Simulation summary

NaICl2 [P63/mmc], (10-10) surface, 15.2 Å film by HSEsol → electron affinity (EA) 4.36 eV
ThCr2Si2-type BaRh2As2 by r2SCAN+rVV10 → electronic density of states near the Fermi level (within about 0.4 eV) 0.665 states/eV per atom
ZrNiGe (zirconium nickel germanide) [#62] by r2SCAN meta-GGA → formation energy from the elements -0.83 eV atom⁻¹
intermetallic MgAgSn [#216] by BEEF-vdW → electronic density of states near the Fermi level (within about 0.4 eV) 0.366 states/eV per atom